Simulation summary

With r2SCAN, we obtain for Mn2 Te4 Ti1 (C2/m) an average Bader volume of Mn of 13.6 Å³, an average Bader volume of Ti of 11.8 Å³ and an average Bader volume of Te of 35.9 Å³.